DFT results

Within rev-vdW-DF2//r2SCAN+rVV10, the reaction Mo(cht)(CO)3 → Mo(cht)(CO)2* + CO (Mo(cht)(CO)3 = tricarbonyl(cycloheptatriene)molybdenum) at a full inhibitor layer of (dimethylamino)trimethylsilane (bound by SiMe3(NMe2) + H* → SiC3H9* + C2H7N; 2.7 per nm²), less one molecule per cell, on a-Al2O3 (7.2 OH/nm²) (1.11 nm² surface unit cell) (remark: not checked against measurements; one patch of a glass that a learned potential made; the slab has a lower form) is found to have a reaction energy before product desorption, relative to the separated reactants of 0.11 eV and an energy of the separated products relative to the separated reactants of 0.39 eV.

acetic acid adsorbed on bare TiN(111), ending in Ti (molecular adsorbate, areal density 1.08 nm⁻²) was studied in r2SCAN+rVV10 (remark: the slab's magnetism is unchecked; the slab's magnetism is probably much exaggerated; at best metastable, as a reacted form is lower in r2SCAN+rVV10), where its surface deformation energy equals 0.10 eV, its distortion energy of the adsorbate, E_dist,ads equals 3.88 eV, its interaction energy of the strained adsorbate and surface in the distortion/interaction analysis equals -7.13 eV and its adsorption energy contribution from nonlocal vdW correlation equals -0.37 eV.

SiH3(NiPr2) adsorbed on dehydrated a-SiO2 with strained, exposed Si sites and a free OH density of 1.4 nm⁻² (molecular adsorbate, areal density 0.69 nm⁻²) was studied in r2SCAN+rVV10 (remark: one small patch, and a learned potential made the glass; the surface is metastable, as it has a lower form; at best metastable, as a reacted form is lower in r2SCAN+rVV10), where its surface deformation energy equals 1.31 eV, its distortion energy of the adsorbate, E_dist,ads equals 0.69 eV, its interaction energy of the strained adsorbate and surface in the distortion/interaction analysis equals -3.50 eV and its adsorption energy contribution from nonlocal vdW correlation equals -0.57 eV.

Within rev-vdW-DF2, the CH2CC* + O* → CHCC* + OH* step on the (111) surface of Mo (remark: this method missed its lab check) is found to have an E_a relative to separately adsorbed reactants of 1.26 eV.

An In atom (bonded to 4 O; 2.58 Å from the defect) at interstitial H (charge -1; as a hydroxyl; nearest metals Ga at 2.5 Å, Zn at 2.5 Å, In at 2.6 Å, In at 2.6 Å and Zn at 3.3 Å) in a-InGaZnO4 obtained at a quenching rate of 3 K ps⁻¹ was studied in r²SCAN (remark: such values missed their lab check, which had only other elements; a learned potential made the glass; it may ionize in a larger cell; metals trap two of the electrons, and in HSE06 such forms are almost never as stable as charge +1), where its ¹¹⁵In C_Q equals -156 MHz and its asymmetry parameter η of the electric field gradient tensor equals 0.74.

Within transition-state theory on rev-vdW-DF2//r2SCAN+rVV10, the reaction MoF6 → MoF6* (between the inhibitors) at a full inhibitor layer of pyridine (bound by pyridine → C5H4N* + ½ H2; 4.7 per nm²), less one molecule per cell, on bare W(110) (1.48 nm² cell, gas at 10 Pa) (remark: not checked against measurements; from a constrained structure, not a true saddle; the adsorbed precursor is ionized, so this holds only at about one per cell; the inhibitors move aside, over an unknown barrier; the top may be a constrained point on the way into the layer; with estimated vibrations) is found to have a log10(k/s⁻¹) from the adsorbed state at 400 °C of 10.7.

Within PBEsol at r2SCAN's lattice, C on O's site next to Mg on Hf's site in monoclinic HfO2 [P21/c] (charge -2, at a 3-fold site of O, C1 symmetry, atom: the defect's C, with 1 O and 3 Hf as neighbours) is found to have a highest local vibrational mode (LVM) frequency with only this atom allowed to move of 753 cm⁻¹.

Within PBE0-D3(BJ), gaseous Hf(NHMe)(NMe2)3 is found to have a minimum Hf-N distance from the central atom to a ligand of 2.031 Å, a longest center-to-ligand Hf-N distance of 2.042 Å, a partial charge on the central Hf from IAO population analysis of 1.38 e and a q(Hf) of the central atom from Bader analysis of 2.45 e.

decomposition of adsorbed CCHCHCHCCHCHC to adsorbed CHCHCHC and adsorbed CCHCHC on Rh(111) with 4.0 preadsorbed N atoms per nm² (1.01 nm² surface supercell) was studied in harmonic transition-state theory on RPBE//rev-vdW-DF2 (remark: the layer rearranges into a higher form than its reference, and a lower one may exist), where its log10 of the forward rate coefficient in s⁻¹ at 200 °C equals -0.1, its log10 of the forward rate coefficient in s⁻¹ at 300 °C equals 2.3, its log10 of the forward rate coefficient in s⁻¹ at 400 °C equals 4.0 and its 300 °C reverse rate constant per site at unit coverages, log10(k/s⁻¹) equals 3.4.

the gas-phase reaction Ti(NEtMe)(OMe)3 → Ti(NEtMe)(OMe)2 + OMe was studied in a collision-limit estimate on ωB97M-V//PBE0-D3(BJ) (remark: not checked against measurements; unsure, as CCSD(T) disagrees), where its log10 of an upper bound on the high-pressure rate constant in s⁻¹ at 200 °C equals -23.2, its log10 of an upper bound on the high-pressure rate constant in s⁻¹ at 300 °C equals -15.9 and its log10 of an upper bound on the high-pressure rate constant in s⁻¹ at 400 °C equals -10.7.

Within binary-encounter-Bethe (BEB) theory on Hartree-Fock orbitals with an ωB97M-V threshold, gaseous In(O2CH)2 (name: bis(formato)indium) (remark: not checked against measurements) is found to have a maximum total electron-impact ionization cross section of 12.1 Å² and an electron impact energy at maximum σ_ion of 98 eV.

An In atom (bonded to 6 O; 2.57 Å from the defect) at interstitial H (charge +1; as a hydroxyl; nearest metals Zn at 2.5 Å, Ga at 2.5 Å, In at 2.6 Å, Ga at 2.7 Å and In at 2.8 Å) in amorphous In-Ga-Zn oxide (In:Ga:Zn = 2:1:1) was studied in r²SCAN (remark: such values missed their lab check, which had only other elements; a learned potential made the glass), where its ¹¹⁵In C_Q equals -55 MHz and its asymmetry parameter η of the electric field gradient tensor equals 0.51.

wurtzite Al0.75Sc0.25N with Be on 6.25% of the cation sites and compensating vacancies on 2.08% of the N sites (stress-free, one quasi-random Al33Sc12Be3N47 cell) was studied in LDA (remark: the same calculation in r2SCAN+rVV10 missed its lab check), where its high-frequency relative permittivity ε_∞ perpendicular to c equals 5.17 and its ion-clamped dielectric constant parallel to c equals 5.48.

A Cl atom (bonded to Ga, and to Si of the surface; one of 2 alike) of intact adsorbed GaCl3 on adsorbate-free Si(100) with buckled Si-Si dimers in a p(2×2) arrangement (adsorbed at an areal density of 0.85/nm²) was studied in r2SCAN on r2SCAN+rVV10 geometries (remark: partly dissociated, with a bond stretched by over 18%; at best metastable, as a reacted form is lower), where its atoms-in-molecules (AIM) charge on Cl in the ground state equals -0.70 e, its Q_Bader of Cl (final state, incl. core-hole charge) equals -0.04 e, its ΔN_Bader of the adsorbate (core-hole state minus ground state, overestimates charge transfer) equals 0.33 and its difference between the highest and lowest initial-state Cl 2p3/2 shifts of like atoms equals 0.30 eV.

the aqueous cleavage of the Si-N bond of Si(OH)3-NHSiH3 (a cluster model of silicon nitride) by water (helped by NH3) (3 further explicit waters, etchant at 1 mol/L, associative path) was studied in ωB97M-V/SMD//B3LYP-D4 (remark: this method missed its lab check), where its complexation free energy at 25 °C (reactant complex minus separated reactants) equals 26.2 kJ/mol, its ΔG‡(TS1) vs. separated reactants (Si–O formation, 25 °C) equals 57.2 kJ/mol, its free-energy difference at 25 °C (first intermediate, an adduct, minus separated reactants) equals 55.0 kJ/mol, its relative Gibbs energy of the adduct INT2 (25 °C, separated reactants as zero) equals 43.5 kJ/mol, its free energy of the H-transfer transition state TS3 relative to the isolated reactants at 25 °C equals 59.1 kJ/mol and its G_rel of the 3rd intermediate (adduct, T = 25 °C, zero at isolated reactants) equals 30.7 kJ/mol.

Within ωB97M-V/SMD//B3LYP-D4, the second transition state in the aqueous cleavage of the Si-O bond of SiF3-OB(OH)3⁻ (a cluster model of borosilicate glass) by acid hydrolysis with H3O⁺ (3 further explicit waters, etchant at 1 mol/L, associative path; at this point: H transfer) is found to have a Si–O(leaving group) Wiberg bond index of 0.72, a q_IAO(central Si) of 2.01 e and an IAO atomic charge on the departing O atom of -0.91 e.

Within r2SCAN+rVV10//rev-vdW-DF2, O adatom on Ru(0001) precovered with 13.8 O atoms per nm² (1.02 nm² surface supercell) (remark: the same calculation in rev-vdW-DF2 missed its lab check on clean surfaces) is found to have a ΔE_form (ref. H2O(g) and H2(g)) of 0.98 eV and an adsorption energy relative to that on the clean surface (positive = destabilized) of 1.70 eV.

the splitting of a free RuO2I2 molecule into neutral RuO2I and I fragments was studied in CCSD(T)//ωB97X-D3(BJ) (remark: not checked against measurements; some of this molecule's thresholds have a large triples correction), where its energy required to break the bond at T = 0 K equals 1.57 eV.

Within r2SCAN (VASP), As_P at the (111) CTB in indium(III) phosphide (InP) [#216] (rotation twin, q = 0, ΔE = E(defect at twin) − E(defect in bulk)) (remark: not checked against measurements) is found to have a site energy at 1.3 Å from the fault center toward the cation face (hexagonal stacking) of -0.001 eV, a relative defect energy ΔE at a cubic (k) site 2.1 Å from the fault mid-plane towards the anion-polar face of 0.001 eV, an E_site at d = 4.7 Å from the fault center (cation-face side, cubic layer) of 0.000 eV and a relative defect energy ΔE at a cubic (k) site 5.6 Å from the fault mid-plane towards the anion-polar face of 0.000 eV.

AgO [P42/mmc] (r2SCAN structure) was studied in r²SCAN, where its resistivity–mean free path product for transport along a, constant-λ approximation equals 22.0 ×10⁻¹⁶ Ω m², its (ρ₀λ)_c, constant mean free path equals 12.6 ×10⁻¹⁶ Ω m² and its resistivity times electron mean free path (same λ for all states, from the directional mean of the conductivity) equals 17.6 ×10⁻¹⁶ Ω m².

the gas-phase dissociation Co(NO)⁻ → Co⁻ + NO was studied in ωB97M-V//ωB97X-D3(BJ) (remark: not checked against measurements; the double hybrid and the other functionals disagree; spin-contaminated), where its 0 K dissociation energy equals 1.58 eV.

the gas-phase dissociative ionization e⁻ + PH2(NEt2) → PH2⁺ + NEt2 + 2 e⁻ was studied in r2SCAN-D4//ωB97X-D3(BJ) (remark: not checked against measurements), where its 0 K thermochemical limit for the reaction equals 12.57 eV.

the dissociation of gas-phase AuF2⁺ into AuF⁺ and F was studied in ωB97M-V//ωB97X-D3(BJ) (remark: not checked against measurements), where its 0 K dissociation energy equals 1.70 eV.

monoclinic (P21/c) Hf0.5Zr0.5O2 with La on 6.25% of the cation sites, Ti on 3.12% of the cation sites and compensating vacancies on 1.56% of the O sites (stress-free, one quasi-random Zr15Hf14La2TiO63 cell) was studied in LDA (remark: not checked against measurements), where its ⟨ε_∞⟩ equals 5.16.

Within r²SCAN, boron nitride (BN) [#216] (pure shear stress on the (111) plane in the [1-10] direction) is found to have a separation of the boron–nitrogen neighbours most extended by the load when sheared to 0% strain of 1.563 Å, a separation of the boron–nitrogen neighbours most extended by the load when sheared to 1.4% strain of 1.563 Å, a separation of the boron–nitrogen neighbours most extended by the load when sheared to 3.5% strain of 1.565 Å, a separation of the boron–nitrogen neighbours most extended by the load when sheared to 7% strain of 1.569 Å, a separation of the boron–nitrogen neighbours most extended by the load when sheared to 10.5% strain of 1.576 Å and a separation of the boron–nitrogen neighbours most extended by the load when sheared to 14% strain of 1.585 Å.

Within rev-vdW-DF2, adsorbed CH3C(CH)O on Ni(111) is found to have a d_min(C–Ni), adsorbate C to surface Ni of 1.95 Å, a d_min(O–Ni), adsorbate O to surface Ni of 1.93 Å, a maximum C-H bond length within the adsorbate of 1.12 Å, a maximum C-C bond length within the adsorbate of 1.50 Å and a r(C–O) within the adsorbate of 1.28 Å.

Within optB88-vdW//rev-vdW-DF2, the reaction C2H6* → 2 CH3* on Si-terminated ZrSi2(021) (axes c < a < b) (remark: the same calculation in rev-vdW-DF2 missed its lab check) is found to have an activation energy (E_a) relative to the adsorbed reactant state of 2.19 eV and a saddle-point energy with respect to the gaseous reactant of 1.93 eV.

Within HSE06, Cu incorporated on the Ti sublattice (Cu_Ti) in anatase titania [#141] (charge +1, spin 2, about Cs symmetry, nucleus: O with 2 Ti at 1.92 Å and 1 Cu at 1.96 Å, 1.96 Å from the atom with the most spin) (remark: a lower, rearranged state exists; the sign means little, as η is near 1) is found to have a ¹⁷O NQCC of -4.33 MHz and a η_Q of 0.93.

The reaction N-H* + SiH(NMe2)3 → N-Si(NMe2)3* + H2 (first ligand exchange) on β-Si3N4 (0001) surface with NH2 and NH densities of 6.0 and 6.0 nm⁻², respectively (surface cell area 1.50 nm²) was studied in transition-state theory on ωB97M-V//r2SCAN+rVV10 (remark: r2SCAN+rVV10 missed its lab check on barriers), where its log₁₀ of the first-order rate constant for reaction from the adsorbed state, in s⁻¹, at 100 °C equals -14.8, its log₁₀ of the first-order rate constant for reaction from the adsorbed state, in s⁻¹, at 200 °C equals -9.1, its log₁₀ of the first-order rate constant for reaction from the adsorbed state, in s⁻¹, at 300 °C equals -5.3 and its log₁₀ of the first-order rate constant for reaction from the adsorbed state, in s⁻¹, at 400 °C equals -2.7.

Sc substituting for Al at the asymmetric 35.4° grain boundary (1 -4 1)/(-11 -4 5) (Σ27) in L12 Al3Sc (lowest arrangement found, 3.76 antisite atoms per nm²) was studied in GGA-PBEsol (remark: not checked against measurements), where its mean segregation energy E_seg per antisite atom referenced to a substitutional site in bulk Al3Sc (negative = favorable) equals -1.15 eV.

Within r2SCAN-D4//ωB97X-D3(BJ), the gas-phase ion-pair formation e⁻ + InMe2Br → InMe2⁺ + Br⁻ + e⁻ (remark: not checked against measurements) is found to have a 0 K thermochemical limit for the reaction of 6.37 eV.

Within r²SCAN, nitrogen substituting for oxygen in amorphous indium gallium zinc oxide (In:Ga:Zn = 4:2:3) (where the host O had bonds of 1.85 Å to Ga and 2.09 and 2.14 Å to In, Fermi level at the bottom of the conduction band, with respect to 1/2 N2 and 1/2 O2) (remark: a learned potential made the glass; not checked against measurements, and a related check on crystals missed; a single hole may be bound too weakly; one site in one model) is found to have a defect formation energy, q = 0 of 4.57 eV.